{"formula": "AgZn₂Au", "sg": "P4/mmm", "xc": "DFT (PBEsol)", "density of states within about 0.2 eV of the Fermi level [states/eV per atom]": 0.240, "mean Fermi velocity [10⁵ m/s]": 13.61, "shear modulus (Hill average) [GPa]": 25.14, "Young's modulus (Hill average) [GPa]": 70.72, "elastic constant C11 [GPa]": 132.6, "elastic constant C12 [GPa]": 124.1}
{"formula": "ScBi₂TiO₆", "sg": "R3", "xc": "DFT (PBEsol)", "density of states within about 0.2 eV of the Fermi level [states/eV per atom]": 0.246, "shear modulus (Hill average) [GPa]": 41.89, "Young's modulus (Hill average) [GPa]": 113.2, "elastic constant C11 [GPa]": 211.0, "elastic constant C12 [GPa]": 156.2, "elastic constant C13 [GPa]": 82.15}
{"formula": "PtRu₉", "sg": "P6̄m2", "xc": "DFT (PBEsol)", "volume [Å³/atom]": 13.5}
{"formula": "SnAgCs₂Br₅Cl", "sg": "I4mm", "xc": "PET-OMAD-S (machine-learned potential)", "shear modulus (Hill average) [GPa]": 11.30, "Young's modulus (Hill average) [GPa]": 29.87, "elastic constant C11 [GPa]": 40.66, "elastic constant C12 [GPa]": 24.46, "elastic constant C13 [GPa]": 18.42, "elastic constant C33 [GPa]": 46.98}